DFT results

According to HSE06, on the structure from r2SCAN, of the electrons alone, at long wavelengths, GdAlO3 perovskite (Pnma) has a refractive index anisotropy (Δn) of 0.028 and an index of refraction (n) of 1.982.
At the r2SCAN, of the electrons alone, at long wavelengths level, ZnScGaTiO6 (P-1, no. 2) shows a refractive index anisotropy (Δn) of 0.125 and an index of refraction (n) of 2.089.